| compound | system | functional | remark | average effective coordination number (ECN) of aluminum atoms | mean Al–ligand bond length [Å] | mean Bader charge qB of aluminum [e] | d_min(Al–Al) [Å] | minimum distance between Al and the oxygen vacancy [Å] | mean change of the bond vectors well away from the dopants [Å] |
|---|---|---|---|---|---|---|---|---|---|
| a free-standing (101) film of 6 cation layers cut from tetragonal (P42/nmc) ZrO2 | indexed on a 3.6 × 3.6 × 5.2 Å cell, 1×2 cell, bare, doped with 2 Al for Zr and 1 O vacancy per 91 Å² cell, dopants in the outermost cation layer | r2SCAN+rVV10 | not checked against measurements | 4.0 | 1.790 | 2.48 | 4.43 | 2.41 | 0.01 |